Calculated properties

Cu3Ni2, (001) thin film, roughly 13 Å in thickness, corresponding to a {110} face of the cubic parent
functional: PBE
E_vac − EF: 4.5 eV